Computed values

r²SCAN gives an O atom (bonded to 2 In, 1 Ga and 1 Zn; 2.57 Å from the defect) at an O vacancy (charge +2; the missing O was bonded to 2 In and 1 Zn; nearest metals Zn at 2.0 Å, In at 2.0 Å, In at 2.6 Å, Ga at 3.1 Å and Ga at 3.2 Å) in amorphous InGaZnO4 (cooled at 270 K/ps) (remark: not checked against measurements; a learned potential made the glass; without the cell's charged background, about 0.2 eV higher per unit of positive charge; with the core hole its sign may differ) an initial-state O 1s binding-energy shift (relative to its element's mean in the defect-free film) of 0.67 eV and an initial-state O 1s binding-energy shift (relative to the same atom without the defect) of 0.74 eV.